DFT results

- SrCaRu4Ga10 (C2/m): PET-MAD-S 1.6 (machine-learned potential) (remark: doubtful: the cell and its end members may not have kept one structure) mixing energy relative to SrRu2Ga5 and CaRu2Ga5 in the Immm structure -1.461 meV atom⁻¹
- Ag4CdGe2S7 (Cc), Ca substituting for Ag (site 4 of 4), 1 in 8: r²SCAN lattice parameter along the a axis 17.90 Å, unit-cell edge length b 7.004 Å, c-axis length 10.48 Å, doped-site bond distance d_avg, averaged over the 4 nearest neighbours 2.799 Å, change in average atomic volume 3.059 %
- In5SnAs3Te (P1): PBEsol formation energy from the elements -0.14 eV per atom
- Nb2NiAl3 (P63/mmc): PBEsol bulk elastic modulus 168 GPa
- RhPd3La4 (Cm): PBEsol volume 24.0 Å³ per atom
- Ga2Au4Y3 (C2/m): MACE-MPA-0 (machine-learned potential) volume 21.6 Å³ per atom
- Zr3Se4Te2, substitutional S on the Te site (S_Te) in a sheet, doped with 25% sulfur: LDA conduction band minimum below the vacuum level 5.31 eV
- AlMoSb (100) (I4mm), thickness t = 8.6 Å: r²SCAN workfunction 4.41 eV